First-principles data

* TiMo2SiC4(11-20) slab (space group P3m1, no. 156), 8.3 Å thick film: DFT-r2SCAN E_surf 1.86 J/m2
* HfW2MoSi7As (space group Amm2), middle pair: DFT-r2SCAN (remark: doubtful: the reference from which the result counts may be unsound) pair interaction energy E_int (negative values indicate attraction) 0.053 eV
* Pd3As (space group P1, no. 1), neutral H interstitial, Pd-rich environment, 32 atoms per supercell: DFT-HSE06 (remark: doubtful: it includes the strain energy of another functional's geometry) formation energy E_f 0.11 eV
* Hf6GaBi2 (space group P-62m, no. 189), neutral Hf vacancy (11-fold site), periodic cell with 27 atoms: DFT-HSE06 N(E) within ~0.4 eV of EF 0.385 states/eV per atom
* palmierite-type Sr3V2O8, Lu on the Sr site (10-fold site), 1 in every 6 substituted: MS0 net magnetic moment of the simulation cell (spin only) 1 μ_B, maximum atom-resolved spin moment 0.941 μ_B
* Ti2Ge (space group P4/nmm, no. 129), neutral Ti vacancy (8-fold site), periodic cell with 24 atoms: DFT-HSE06 N(E) within ~0.4 eV of EF 0.603 states/eV per atom
* Co2AgAl3 (space group P4/mmm), neutral Al vacancy (8-fold site), 24-atom cell, from the pure elements: DFT-PBEsol formation energy E_f 3.23 eV
* ZrPd2Si2 (space group I4/mmm, no. 139), neutral N interstitial, periodic cell with 25 atoms: SCAN N(E) within ~0.4 eV of EF 0.417 states/eV per atom
* Pd3AuSn6(11-20) slab (space group R-3m, no. 166), 4.4 Å thick film: r²SCAN+SOC (remark: doubtful: it includes the strain energy of another functional's geometry) E_surf 0.71 J/m2
* Hf2TaNb3C6 (space group P-3m1, no. 164), neutral Nb vacancy (site 2 of 2), periodic cell with 48 atoms: DFT-r2SCAN mean radial shift ⟨Δr⟩ of the defect's first neighbours (negative if inward) 0.044 angstrom, maximum host-atom displacement 0.081 angstrom
* BaY4In5 (space group P4/mmm, no. 123): DFT-PBEsol heat of formation -0.53 eV atom⁻¹
* ordered Mg0.5Hg0.5S(100) slab (space group Pna21, no. 33), 14.2 Å thick film: DFT-PBEsol ionization potential (IP) 6.05 eV